1. AgSbCl4 (C2/c, no. 15): r2SCAN+rVV10 shifted to the HSE06 gap refractive index nb at 589 nm 2.09, RI at 589 nm (vibration direction 3° from a) 2.18, n (λ = 589 nm, E nearly ⊥ ab) 2.47
2. BiSc3(BO3)4 (R32, no. 155): r2SCAN shifted to the HSE06 gap + SOC no(589 nm) 2.00, refractive index along the c axis at 589 nm 1.93
3. RbVO(P2O7) (P21/c, no. 14): r2SCAN shifted to the HSE06 gap refractive index n for 589 nm light polarised at 21° to the c axis 1.76, refractive index nb at 589 nm 1.81, RI at 589 nm (vibration direction 22° from a) 1.86
4. PbRhTeO6 (P-31c, no. 163): r2SCAN shifted to the HSE06 gap no(589 nm) 2.36, refractive index along the c axis at 589 nm 2.41